Computed values

Crystal  Space group  Theory  Remark  Enthalpy of mixing ΔH_mix from the P63/mmc end members LaPdAs and SrPdAs [meV atom⁻¹]
SrLaPd2As2  Imm2  vdW-DF  doubtful: it includes the strain energy of another functional's geometry  -9.764